- tantalum nitride (10-10) [P-6m2] on a cubic TiIr3 (100) substrate: r²SCAN+rVV10 ideal work of separation 3.52 J m⁻², shortest interfacial contact distance 2.01 Å, contact potential difference V_CPD 0.485 eV
- cubic scandium trialuminide (110) on a half-Heusler LiAlGe (110) substrate: r²SCAN+rVV10 (remark: this method failed a lab check: work of separation) ideal work of separation 1.88 J m⁻²
- FeSi-type TcSi: DFT-r2SCAN W_ad on α-Al2O3(0001) (r2SCAN) 0.96 J m⁻², interfacial energy with sapphire(0001) (r2SCAN) 3.46 J m⁻², W_adh/(2γ_film) on a sapphire(0001) substrate calculated with r²SCAN 0.19
- film of fcc copper (110) on monoclinic lanthanum oxyorthosilicate (100): r²SCAN+rVV10 with HSE06 band edges (remark: this method failed a lab check: a barrier's change between two metals on one substrate) n-type barrier height 2.30 eV, p-type barrier height 3.94 eV
- Pnma Ca2Si(100) on R-3m YOF(0001): r²SCAN+rVV10 ideal work of separation 0.458 J m⁻², shortest interfacial contact distance 2.26 Å, interfacial dipole energy 0.753 eV
- tetragonal CoPt (101) on a hexagonal molybdenum disulfide (0001) substrate: r²SCAN+rVV10 (remark: this method failed a lab check: work of separation) ideal work of separation 1.23 J m⁻²
- P4/nmm InBi(001) on Fd-3m YNi2(100), fit 3: r²SCAN+rVV10 ideal work of separation 2.06 J m⁻², shortest interfacial contact distance 2.60 Å, contact potential difference V_CPD 1.85 eV
- MnPdGe [P-62m], (11-21) face: DFT-r2SCAN surface energy γ 1.05 J m⁻²
- Fm-3m GeTe(100) on Ia-3 AgSbF6(100): r²SCAN+rVV10 with HSE06 band edges E_v(GeTe) - E_v(AgSbF6) 2.79 eV, E_c(GeTe) - E_c(AgSbF6) -0.264 eV
- film of L21 Co2MnGe (111) on trigonal palladium thiophosphate (0001): r²SCAN+rVV10 with HSE06 band edges (remark: this method failed a lab check: a barrier's change between two metals on one substrate) n-type barrier height 1.02 eV, p-type barrier height 1.51 eV
- hexagonal tungsten diselenide (0001) on top of cubic gallium antimonide (111)A: r²SCAN+rVV10 with HSE06 band edges E_v(WSe2) - E_v(GaSb) -1.01 eV, E_c(WSe2) - E_c(GaSb) -0.205 eV
- hafnium monosilicide contact to gallium arsenide (110): r²SCAN with HSE06 band edges (remark: this method failed a lab check: a barrier's change between two contacts on one III–V crystal; this method failed a lab check: a barrier's change between two nitrides or other such compounds on Si or Ge) n-type barrier height 0.359 eV, p-type barrier height 0.866 eV
- tetragonal barium orthostannate (001) on top of hexagonal InGaO3 (11-20): r²SCAN+rVV10 with HSE06 band edges E_v(Ba2SnO4) - E_v(InGaO3) -0.521 eV, E_c(Ba2SnO4) - E_c(InGaO3) 0.603 eV
- Ag(001) on AlF3(11−20) (rhombohedral trifluoride structure): r²SCAN+rVV10 (remark: this method failed a lab check: a work of adhesion's change between two substrates) ideal work of separation 0.300 J m⁻², work of adhesion W_ad (at most 2γ_metal) 0.296 J m⁻², contact angle 140 degrees
- cubic silver hexafluoroantimonate (110) on a cubic indium antimonide (110) substrate: r²SCAN+rVV10 ideal work of separation 0.687 J m⁻², shortest interfacial contact distance 2.36 Å, interfacial dipole energy 1.87 eV
- orthorhombic silver sulfate (011) on top of tetragonal tin dioxide (100): r²SCAN+rVV10 with HSE06 band edges E_v(Ag2SO4) - E_v(SnO2) 1.25 eV, E_c(Ag2SO4) - E_c(SnO2) 1.56 eV